Calculations on Si_Hf-V_O in m-HfO2 (charge -2, on the O site with 3 Hf at 2.04 to 2.14 Å, atom: Hf with 6 O at 2.04 to 2.27 Å and 1 Si at 2.81 Å, 2.2 Å from the defect) with HSE06 ΔSCF on r²SCAN geometries (remark: such values missed their lab check, which had only other elements; the frozen core may make Hf's shifts 10 to 20% too large) yield a change in hafnium 4f binding energy from its perfect-crystal value of -1.47 eV.
Calculations on a Hf atom (bonded to 1 H at 2.00 Å and 7 O at 2.06 to 2.31 Å; bonded to the added H; 4.1 Å into the monoclinic HfO2 from the interface) at interstitial H (charge -1; 4.5 Å into the monoclinic HfO2 from the interface) in a stack of monoclinic HfO2(001) on amorphous SiO2 with HSE06 ΔSCF (remark: atoms' shifts narrowly missed their lab check; one small model of the interface; the frozen core made Hf's shifts 21% too large in test molecules) yield a ΔBE (Hf 4f, same atom, with defect minus without) of -0.53 eV.